Simulation summary

1. Ba2Sr4AlSiO9F (I-4, tetragonal): an estimate of Ce³⁺'s light (r2SCAN+U ΔSCF and a learned potential's force constants) estimated Stokes shift of the Ce³⁺ emission 0.32 eV, est. emission FWHM per band (Ce³⁺ doublet, 300 K) 229 meV